[r2SCAN+rVV10] clean (110) facet of Mo, reaction [C6H6N]* + MoF6 → F* + [C6H6N]MoF5* at a full inhibitor layer of aniline (bound by aniline → C6H6N* + ½ H2; 2.6 per nm²), slab cell with a surface area of 1.54 nm²: reacting Mo···N separation at the transition state = 2.84 Å, shorter of the two Mo-F distances involved in the reaction at the transition state = 1.93 Å, transition-state Mo-F distance of the reacting pairs, longer of the two = 4.32 Å
[r2SCAN+rVV10] clean (111) facet of Pt, reaction [C5H4N]* + MoO2Cl2 → Cl* + [C5H4N]MoO2Cl* at a full inhibitor layer of pyridine (bound by pyridine → C5H4N* + ½ H2; 4.2 per nm²), slab cell with a surface area of 1.67 nm² (remark: an unconfirmed saddle): reacting Mo···N separation at the transition state = 2.59 Å, reacting Mo···Cl separation at the transition state = 2.53 Å, reacting Cl···Pt separation at the transition state = 2.43 Å
[r2SCAN+rVV10] clean CoSi2(111) surface with Si-Co-Si trilayer termination, reaction [C6H6N]* + MoCl5 → Cl* + [C6H6N]MoCl4 at a full inhibitor layer of aniline (bound by aniline → C6H6N* + H*; 3.6 per nm²), slab cell with a surface area of 1.10 nm² (remark: an unconfirmed saddle): reacting Mo···N separation at the transition state = 2.70 Å, reacting Mo···Cl separation at the transition state = 2.70 Å, reacting Cl···Si separation at the transition state = 2.27 Å
[r2SCAN+rVV10] wurtzite CoO(0001) with 5.7 bridging OH per nm² (a model of native cobalt oxide), reaction [C6H6N]* + MoO2Cl2 → Cl* + [C6H6N]MoO2Cl at a full inhibitor layer of aniline (bound by aniline + OH* → C6H6N* + H2O; 3.6 per nm²), less one molecule per cell,, slab cell with a surface area of 1.40 nm² (remark: an unconfirmed saddle): reacting Mo···N separation at the transition state = 2.10 Å, reacting Cl···Co separation at the transition state = 2.29 Å, reacting Mo···Cl separation at the transition state = 3.12 Å, reacting N···Co separation at the transition state = 3.36 Å